DD-RSH-CAM run on Bi3SbTe6 in R-3m, rhombohedral, Li in an interstitial position (Li_{i}), ordered phase of the alloy finished: d_min(Li–Te), q = +1 = 2.89 Å
RPBE//rev-vdW-DF2 run on reaction Ru(CH2CHCHCH2)(PhEt)* → Ru(CH2CHCHCH2)* + PhEt* on Ru(10-11), PhEt: ethylbenzene (remark: an adsorbate's ring lies on the surface, and has nearly left its metal) finished: reaction barrier measured from the adsorbed reactant = 0.30 eV
r2SCAN run on amorphous In-Ga-Zn oxide (In:Ga:Zn = 1:4:1), O atom (bonded to 2 Ga and 1 Zn; 2.76 Å from the defect) at an O vacancy with one H 3.1 Å away (charge -1; as H on metal; the missing O was bonded to 3 Ga; the metals nearest to the vacant site are Ga at 1.6 Å, Ga at 2.3 Å, Ga at 2.6 Å, Ga at 3.0 Å and Zn at 3.2 Å) (remark: not checked against measurements; a learned potential made the glass; it may ionize in a larger cell; metals trap two of the electrons, and in HSE06 such forms are almost never as stable as charge +1; includes a lasting rearrangement of the glass; without the cell's charged background, about 0.2 eV higher per unit of positive charge; with the core hole its sign may differ) finished: initial-state O 1s core-level shift (CLS) from the mean O binding energy in the defect-free film = 0.07 eV, O 1s BE shift (initial state only, same atom, defective minus pristine) = 0.25 eV
PBEsol run on single Cu adatom on the Zn(0001) surface (remark: the same calculation in r2SCAN+rVV10 missed its lab check on barriers) finished: minimum activation energy for surface diffusion by hopping = 0.032 eV, adatom–substrate atom exchange barrier = 0.429 eV
HSE06-D3(BJ)//r2SCAN+rVV10 run on Si0.5Ge0.5(100)-(2×1), with one H on each dimer atom, reaction Si-H* + Ti(NMe2)4 → Si-Ti(NMe2)3* + HNMe2 (ligand exchange on a hydrogen-ended surface), 1.22 nm² cell (remark: not checked against measurements; one random arrangement of the alloy) finished: reactant adsorption energy (negative if bound) = -0.79 eV, reaction energy after desorption of the gaseous product, relative to the separated reactants = -0.41 eV, reaction energy to the adsorbed product state, referenced to the separated reactants, before desorption = -0.51 eV, energy required to desorb the gaseous product = 0.10 eV
optB88-vdW//rev-vdW-DF2 run on surface reaction CH3(ads) + O(ads) → CH2(ads) + OH(ads) on Rh(100) (remark: the same calculation in rev-vdW-DF2 missed its lab check) finished: activation energy E_a (reference: reactants adsorbed separately) = 1.00 eV
RPBE//r2SCAN+rVV10 run on HfO2(-111) (monoclinic, fluorinated surface, 18.3 F/nm²), etch step *HfF4 + *O + HF(g) + HF(g) → *HfF4-F + *O-H + HF(g) (HF splitting its H-F bond over HfF4 and O, with a second HF as the proton's relay), starting geometry around one Hf atom: Hf-O bonds of 1.96, 1.98, 2.22 Å, Hf-F bonds of 2.01, 2.05, 2.14, 2.34 Å, in a cell of 1.31 nm² (remark: not checked against measurements; the product is barely a minimum; the surface is metastable, as it has a lower form) finished: reaction energy to the adsorbed products, referenced to the separated reactants, excluding desorption = 1.32 eV
HSE06 on r2SCAN geometries run on a-GaZnO (Ga:Zn = 2:1), O atom (neighbours Zn at 1.90 Å (which has 4 O), Zn at 1.92 Å (4 O), Zn at 2.02 Å (5 O), Zn at 2.16 Å (5 O); 3.2 Å from the defect) at interstitial H (charge -1; as H on metal; nearest metals Zn at 1.7 Å, Ga at 1.7 Å, Ga at 3.2 Å, Ga at 3.3 Å and Ga at 3.4 Å) (remark: such values missed their lab check; a learned potential made the glass; usually not the lowest form at this charge; includes a lasting rearrangement of the glass) finished: ¹⁷O quadrupole coupling C_Q (eQV_zz/h) = 2.47 MHz, η_Q = 0.22